Computed values

At the transition-state theory on rev-vdW-DF2//r²SCAN+rVV10 level, the reaction Si-H* + InMe3 → Si-InMe2* + CH4 (ligand exchange on a hydrogen-ended surface) on 2×1-reconstructed Si(100) with each dimer atom terminated by one H (surface cell area 1.18 nm²) (remark: not checked against measurements) shows a log10 of the number of barrier crossings per second per free site from the gas at 1 Torr, 100 °C of -8.2, a log10 of the number of barrier crossings per second per free site from the gas at 1 Torr, 200 °C of -6.4, a log10 of the number of barrier crossings per second per free site from the gas at 1 Torr, 300 °C of -5.3, a log10 of the number of barrier crossings per second per free site from the gas at 1 Torr, 400 °C of -4.4, a log10[k(100 °C)/s⁻¹], starting from the adsorbed state of -1.0 and a log10[k(200 °C)/s⁻¹], starting from the adsorbed state of 1.8.
According to transition-state theory on r²SCAN+rVV10, the etch step (*O)2SiF2 + HCl(g) → (*O)SiClF2 + *OH (HCl breaking the Si-O back bond; once the site has reacted with 1 HF) on a-SiO2 with a free-OH surface coverage of 1.4 groups/nm² (site: Si, initial bonds: F 1.58 Å, F 1.58 Å, O 1.59 Å, O 1.60 Å, bond broken: 1.60 Å, cell area: 1.45 nm²) (remark: this method missed its lab check on barriers; one patch of a glass that a learned potential made; one site of one small amorphous model; the surface is metastable, as it has a lower form) has a decadic logarithm of the barrier-crossing frequency per vacant site in s⁻¹ from the gas at 1 Torr and 25 °C of -11.8, a decadic logarithm of the barrier-crossing frequency per vacant site in s⁻¹ from the gas at 1 Torr and 250 °C of -5.8, a decadic logarithm of the barrier-crossing frequency per vacant site in s⁻¹ from the gas at 1 Torr and 600 °C of -2.5, a log base 10 of the per-second reaction rate constant of the adsorbed species at 25 °C of -7.5, a log base 10 of the per-second reaction rate constant of the adsorbed species at 250 °C of 0.6 and a log base 10 of the per-second reaction rate constant of the adsorbed species at 600 °C of 4.9.